First-principles data

AuSnY₂ (P2₁/m) by r2SCAN -> width of hyperbolic range 0.13 eV, mean interband ε2 from 800 to 2500 nm 18
Ba₆PdRh (C2/m) by r2SCAN+rVV10 -> field gradient Vzz (Rh) -0.37 ×10²¹ V/m², field gradient's asymmetry (Rh) 0.94, field gradient Vzz (Pd) 1.85 ×10²¹ V/m², field gradient's asymmetry (Pd) 0.16, quadrupole coupling size (Pd) 29.5 MHz, highest NQR line (Pd) 8.80 MHz